Simulation summary

SrO (Fm-3m, #225) by DFT (r2SCAN) -> q$_{Bader}$(Sr), 6-fold O-coordinated site 1.52 e, q$_{Bader}$(O), 6-fold Sr-coordinated site -1.52 e
hexagonal La2O3 (P-3m1), Si on La's site next to Sr on La's site, charge 0, atom: Sr with 7 O at 2.41 to 2.90 Å, part of the defect by DFT (r2SCAN) -> ground-state q$_{Bader}$(Sr) 1.58 e